Simulation summary

DD-r²SCAN predicts that the B–Hf complex (BSi–HfSi) in alpha-quartz silica (in its lowest form at each charge) (remark: not checked against measurements) has a relaxation volume ΔV_rel of the -1 charge state, Fermi energy at the valence band edge of 8.8 Å³, an Ω_rel for q = -1 with E_F at the conduction-band minimum of -11.9 Å³, a gradient of formation energy against tensile biaxial strain, (001) plane, charge -1, p-type limit (E_F at VBM) of -50 meV/%, a strain derivative of the defect formation energy for uniaxial stress along [100] (tensile strain positive), charge state -1, E_F at the VBM, minimum over defect orientations of -66 meV/% and a maximum strain derivative of the defect formation energy over orientations, uniaxial tension along [100], charge state -1, Fermi level at the VBM of 45 meV/%.